Simulation summary

When a surface Ru atom (bonded to H, 6 Al and 4 Ru, and to C of the adsorbate; 0.1 Å above the adsorbate-free surface's top heavy atom; one of 2 alike) beside intact adsorbed Sn(NMe2)4 on clean RuAl(110) surface (coverage 1.00 per nm²) is calculated with r2SCAN+rVV10 (remark: partly dissociated, with a bond stretched by over 18%; at best metastable, as a reacted form is lower), the Ru–H bond length is 1.92 Å, the shortest Ru–Al bond is 2.55 Å, the largest bond length d(Ru–Al) is 2.63 Å, the shortest Ru–Ru bond is 2.89 Å, the longest Ru–Ru bond is 3.02 Å and the ruthenium–carbon bond distance to the adsorbate is 2.51 Å.